Computed values

[r2SCAN meta-GGA] amorphous gallium zinc oxide with an atomic Ga:Zn ratio of 1:5, Zn atom (bonded to 4 O; 2.56 Å from the defect) at interstitial H (charge +1; as a hydroxyl; nearest metals Zn at 2.4 Å, Zn at 2.4 Å, Zn at 2.6 Å, Zn at 2.8 Å and Zn at 2.8 Å) (remark: such values missed their lab check; a learned potential made the glass; includes a lasting rearrangement of the glass): C_Q (e²qQ/h) of ⁶⁷Zn = -22.1 MHz, quadrupole asymmetry parameter η = 0.52
[CCSD(T)//PBE0-D3(BJ)] the gas-phase reaction TaCl2(OH)3 → TaCl(OH)3 + Cl: reaction enthalpy for bond cleavage at 298 K = 416.1 kJ/mol
[r2SCAN meta-GGA] amorphous oxide with a metal composition of In:Ga:Zn = 1:2:1, O atom (bonded to 2 Ga and 1 Zn; 3.61 Å from the defect) at interstitial H (charge +1; as a hydroxyl; nearest metals Ga at 2.4 Å, Ga at 2.4 Å, Ga at 2.7 Å, Ga at 2.8 Å and Ga at 3.2 Å) (remark: such values missed their lab check; a learned potential made the glass; includes a lasting rearrangement of the glass): ¹⁷O QCC (C_Q) = 4.97 MHz, quadrupole asymmetry parameter η = 0.37
[RPBE//rev-vdW-DF2] CH4* → CH3* + H* on Ni(111) (remark: not checked against measurements): energy change of the surface reaction, each species adsorbed on its own = 0.42 eV
[optB88-vdW//rev-vdW-DF2] *Rh(CH2CHCH2)(CO)2 + *O → *Rh(CO)2 + *CH2CHCH2O on Rh(111) (remark: this method puts whole depositions too far uphill): energy change of the surface reaction, each species adsorbed on its own = 0.64 eV
[LAK on r2SCAN geometries] amorphous InGaZnO4 with a low mass density of 4.75 g cm⁻³, In atom (neighbours O at 2.09, 2.10, 2.15, 2.19 and 2.23 Å; nearest metal Ga at 2.99 Å; 4.68 Å from the defect) at an O vacancy holding one H (charge 0; as H on metal; the missing O was bonded to 1 In, 1 Ga and 1 Zn; nearest metals Zn at 1.7 Å, Ga at 1.9 Å, In at 2.8 Å, Ga at 3.2 Å and Zn at 3.7 Å) (remark: a learned potential made the glass; it may ionize in a larger cell; this form is never the stable one in HSE06): spin-up minus spin-down s-electron count in the atomic PAW sphere = 0.007 electrons, p-electron spin moment of the atom within its PAW sphere = -0.001 electrons, local d spin magnetization in the PAW sphere = 0.000 electrons
[HSE06 ΔSCF on r2SCAN geometries] amorphous In-Ga oxide (In:Ga = 3:1), In atom (neighbours O at 2.11, 2.13, 2.14, 2.18, 2.22 and 2.28 Å; nearest metal In at 3.16 Å; 2.71 Å from the defect) at interstitial H (charge +1; as a hydroxyl; nearest metals In at 2.4 Å, Ga at 2.7 Å, In at 2.7 Å, In at 2.8 Å and In at 2.9 Å) (remark: not checked against measurements; a learned potential made the glass; without the cell's charged background, about 0.2 eV higher per unit of positive charge): ΔEB(In 3d) with respect to the pristine-film In average = -0.08 eV
[LAK on r2SCAN geometries] amorphous In-Ga-Zn oxide (In:Ga:Zn = 2:3:1), O vacancy holding one H (charge 0; as H on metal; the missing O was bonded to 1 In and 2 Ga; nearest metals Ga at 1.9 Å, In at 1.9 Å, Ga at 2.1 Å, Ga at 3.1 Å and Ga at 3.6 Å) (remark: not checked against measurements; a learned potential made the glass; this form is never the stable one in HSE06): standard deviation of the full EPR spectrum due to In, Ga and H hyperfine splittings = 146.4 mT, rms width of the whole ESR spectrum from In, Ga and H hyperfine coupling with the dominant nucleus omitted = 80.1 mT, spin PR (fraction of the ~170-atom supercell) = 0.045
[RPBE//rev-vdW-DF2] the reaction TaNBr* → TaN* + Br* on N-terminated ε-TaN(10-11) (remark: this method puts whole depositions too far uphill): energy change of the surface reaction, each species adsorbed on its own = 0.23 eV
[RPBE//rev-vdW-DF2] the reaction MoH2Cp2* + O* → MoH2(Cp)* + cyclo[CH(O)CHCHCHCH]* on Mo(321) (remark: this method puts whole depositions too far uphill): energy change of the surface reaction, each species adsorbed on its own = 0.56 eV
[HSE06 on r2SCAN+rVV10 geometries] orthorhombic LaYO3: computed bandgap = 6.41 eV
[rev-vdW-DF2] adsorbed aniline on the bare (110) surface of tungsten, coverage 0.88 per nm², intact (remark: the same calculation in r2SCAN+rVV10 missed its lab check): adsorption energy, defined as E(adsorbate/surface) − E(surface) − E(free adsorbate) = -3.24 eV
[r2SCAN + Landauer transport] hcp-Ti(0001)/bcc-Mo(110) interface, mean of 3 small samples, listed from the bottom up, matched at 14:15 surface cells, strained by up to 0.7%, close-packed rows parallel, with about 25% of the atoms exchanged at random between the two interfacial planes (remark: this method missed its lab check on sharp joins of pure metals; the mixing is imposed, and needn't be stable; may not be converged): AR = 2.30 fΩ m²
[r2SCAN+rVV10//rev-vdW-DF2] (CH3)3CNH(ad) → (CH3)3CN(ad) + H(ad) on β-Mo2N(001) (Mo/N-terminated) (remark: not checked against measurements): energy change of the surface reaction, each species adsorbed on its own = -0.17 eV
[r2SCAN-D4//ωB97X-D3(BJ)] gaseous IrCl2⁻, triplet, anion of: iridium dichloride (remark: the singlet is spin-contaminated, so the true gap is probably about twice this): singlet–triplet electronic energy gap (ES − ET) = 0.42 eV
[RPBE//r2SCAN+rVV10] I-exchanged Ge(111):H (one H per top Ge atom) with 7.2 H per nm² converted to I, reaction H(surface) + 1/2 I2(g) → I(surface) + 1/2 H2(g), 1.25 nm² cell (remark: r2SCAN+rVV10 missed its lab check on metals): integral reaction energy at this coverage, averaged from zero coverage = -0.42 eV
[r2SCAN meta-GGA] hydrogen interstitial defect in amorphous In-Ga-Zn oxide of metal composition In:Ga:Zn = 2:1:1, charge -1, as a hydroxyl whose O is bonded to In at 2.24 Å, In at 2.39 Å, In at 2.44 Å, with the next O 1.76 Å from H (remark: a learned potential made the glass; this method's wavenumbers just missed their lab check): harmonic O–H stretch wavenumber = 3150 cm^-1, d_O-H = 0.993 Å, Bader charge of H = 0.60 e
[r2SCAN + T-matrix and Boltzmann transport] zinc-blende GaP in F-43m, Sn on Ga's site, charge +1, no free-carrier scattering, 1e20 defects/cm³ (remark: this method missed its lab check on dopants that give free carriers; the defect's scattering is probably a little low): κ_lat at 300 K with the defect modeled as a pure force-constant perturbation = 95.4 W/m-K
[rev-vdW-DF2] CH3NCH* on Si-terminated TaSi2(10-12): shortest adsorbate-to-substrate C–Si bond distance = 1.92 Å, shortest adsorbate-to-substrate C–Ta bond distance = 2.31 Å, shortest adsorbate-to-substrate N–Si bond distance = 1.86 Å, shortest adsorbate-to-substrate N–Ta bond distance = 2.31 Å, d(C–H) in the adsorbate = 1.10 Å, r_max(C–N), adsorbate-internal bonds = 1.50 Å
[HSE06 hybrid DFT] Se adatom on a freestanding 2H-MoS2 monolayer (remark: such sites, shapes and spins missed their lab check): z(Se) − z(outer atomic plane), charge state q = 0 = 2.06 Å, Bader charge on Se (q = 0) = -0.05 e
[HSE06 hybrid DFT] tetragonal rutile SnO2, Al dopant on a Sn site (AlSn), charge 0, spin 1/2, about C2v symmetry, nucleus: Sn with 6 O at 2.07 to 2.10 Å, 3.67 Å from the atom with the most spin, mean of 2 alike: atomic spin population (Voronoi partitioning) = -0.001 electrons, atomic p spin population ρp (PAW sphere) = -0.001 electrons
[r2SCAN+rVV10//rev-vdW-DF2] reaction Ru(CH2CHCHCH2)(PhEt)* + O* → Ru(cyclo[C(CHCH3)CHCHCHCHCH])(CH2CHCHCH2)* + OH* on Ru(0001), PhEt: ethylbenzene (remark: this method puts whole depositions too far uphill): energy change of the surface reaction, each species adsorbed on its own = -0.61 eV
[r2SCAN with semicore states] amorphous oxide with a metal composition of In:Ga:Zn = 3:1:2, O atom (bonded to 1 In, 2 Ga and 1 Zn at 1.87 to 2.63 Å), defect-free, quenched sample 4 (remark: such values missed their lab check; a learned potential made the glass): ¹⁷O QCC (C_Q) = 4.28 MHz
[RPBE on rescaled r2SCAN geometries] CoSi2 in Fm-3m, freestanding 0.44-nm-thick (100)-oriented thin film, 3 atomic layers, both faces Si-terminated, 300 K, current along [001] (remark: not checked against measurements): ballistic Landauer conductance per unit width at μ − EF = -0.2 eV = 7.42 G₀/nm, ballistic Landauer conductance per unit width at μ − EF = -0.1 eV = 7.61 G₀/nm, ballistic Landauer conductance per unit width at μ − EF = +0.1 eV = 7.81 G₀/nm, ballistic Landauer conductance per unit width at μ − EF = +0.2 eV = 7.98 G₀/nm